Computed values

Zr2PtGe, (010)-oriented film, thickness ≈ 8 Å, indices referred to the ordered cell, Ag substituted for the outermost Pt
functional: HSE
work function: 3.62 eV

SrRh2Zn2(100) surface [I4/mmm], film 4.3 angstroms in thickness
functional: HSE
remark: doubtful: it includes the strain energy of another functional's geometry
surface energy: 1.06 J/m2

Cr5Mn [Cmmm]
functional: GGA-PBEsol
energy of formation: 0.01 eV/atom

CuIrIn4 [P4/mmm]
functional: GGA-PBEsol
remark: doubtful
energy of mixing from IrIn2 and CuIn2 in the Fm-3m structure: -7.821 meV/atom